Calculated properties

Within HSE06 + SOC, electrons in Ag3P11 (space group Cm) is found to have a highest power factor over relaxation time (300 K) of 15 ×10¹⁰ W/(m K² s), a highest power factor over relaxation time (600 K) of 31 ×10¹⁰ W/(m K² s) and a highest power factor over relaxation time (900 K) of 43 ×10¹⁰ W/(m K² s).
Within r²SCAN + SOC, holes in BaSi4O9 (space group P321) is found to have a highest power factor over relaxation time (300 K) of 11 ×10¹⁰ W/(m K² s), a highest power factor over relaxation time (600 K) of 17 ×10¹⁰ W/(m K² s) and a highest power factor over relaxation time (900 K) of 19 ×10¹⁰ W/(m K² s).
Within HSE06 + SOC, holes in SrYAgSe3 (space group Cmcm) is found to have a highest power factor over relaxation time (300 K) of 5.1 ×10¹⁰ W/(m K² s), a highest power factor over relaxation time (600 K) of 15 ×10¹⁰ W/(m K² s) and a highest power factor over relaxation time (900 K) of 26 ×10¹⁰ W/(m K² s).
Within r²SCAN + SOC, holes in GaAgLa2S5 (space group Cmc2_1) (remark: The undoped crystal's own electrons and holes change the coefficient by 10 μV/K or more up to 10¹⁸ per cm³ at 900 K, and the second set's often at heavier doping and lower temperature too. Those values hang on the gap, and on giving electrons and holes the same relaxation time. r2SCAN usually makes a gap too narrow. HSE06 gives these bands a gap of 2.11 eV) is found to have a highest power factor over relaxation time (300 K) of 14 ×10¹⁰ W/(m K² s), a highest power factor over relaxation time (600 K) of 21 ×10¹⁰ W/(m K² s) and a highest power factor over relaxation time (900 K) of 23 ×10¹⁰ W/(m K² s).
Within r²SCAN + SOC, electrons in Sr2GeS4 (space group P2_1/m) is found to have a highest power factor over relaxation time (300 K) of 7.6 ×10¹⁰ W/(m K² s), a highest power factor over relaxation time (600 K) of 18 ×10¹⁰ W/(m K² s) and a highest power factor over relaxation time (900 K) of 29 ×10¹⁰ W/(m K² s).
Within r²SCAN + SOC, holes in CrY2O6 (space group C2/c) is found to have a highest power factor over relaxation time (300 K) of 24 ×10¹⁰ W/(m K² s), a highest power factor over relaxation time (600 K) of 27 ×10¹⁰ W/(m K² s) and a highest power factor over relaxation time (900 K) of 26 ×10¹⁰ W/(m K² s).
Within r²SCAN + SOC, electrons in Al2SrSe4 (space group Cccm) is found to have a highest power factor over relaxation time (with a coefficient of at least 100 microvolt per K, 300 K) of 12 ×10¹⁰ W/(m K² s).
Within HSE06 + SOC, electrons in SnAg2BaSe4 (space group I222) is found to have a highest power factor over relaxation time (with a coefficient of at least 100 microvolt per K, 300 K) of 2.2 ×10¹⁰ W/(m K² s) and a highest power factor over relaxation time (with a coefficient of at least 100 microvolt per K, 600 K) of 7.8 ×10¹⁰ W/(m K² s).
Within HSE06 + SOC, electrons in RbAuBr3 (space group C2/m) is found to have a highest power factor over relaxation time (300 K) of 11 ×10¹⁰ W/(m K² s), a highest power factor over relaxation time (600 K) of 19 ×10¹⁰ W/(m K² s) and a highest power factor over relaxation time (900 K) of 27 ×10¹⁰ W/(m K² s).
Holes in Sr4HfO6 (space group R-3c) was studied in r²SCAN + SOC (remark: The holes are so heavy that they may hop rather than move in bands, which the calculation assumes), where its highest power factor over relaxation time (300 K) equals 11 ×10¹⁰ W/(m K² s), its highest power factor over relaxation time (600 K) equals 15 ×10¹⁰ W/(m K² s) and its highest power factor over relaxation time (900 K) equals 16 ×10¹⁰ W/(m K² s).
Within HSE06 + SOC, holes in YLa3O6 (space group Ia-3) is found to have a highest power factor over relaxation time (300 K) of 3.7 ×10¹⁰ W/(m K² s), a highest power factor over relaxation time (600 K) of 6.4 ×10¹⁰ W/(m K² s) and a highest power factor over relaxation time (900 K) of 8.0 ×10¹⁰ W/(m K² s).
Within HSE06 + SOC, electrons in RbSbO2 (space group C2/c) is found to have a highest power factor over relaxation time (300 K) of 4.6 ×10¹⁰ W/(m K² s), a highest power factor over relaxation time (600 K) of 12 ×10¹⁰ W/(m K² s) and a highest power factor over relaxation time (900 K) of 22 ×10¹⁰ W/(m K² s).